(101)-oriented α-cristobalite SiO2 with 4.9 single surface silanol groups per square nanometer, etch step (*CH2)2(*O)SiF + H2O(g) → (*CH2)2SiF(OH) + *OH (H2O breaking the Si-O back bond; CH2 in place of two of the site's O neighbours), supercell cross-section 1.63 nm² by rev-vdW-DF2//r2SCAN+rVV10 (remark: not checked against measurements) → energy of adsorption before reaction (negative = favourable) -0.66 eV, reaction energy ΔEr (product relative to isolated reactants) 0.32 eV, net energy change from non-interacting reactants to product at the preferred site among those tested 0.24 eV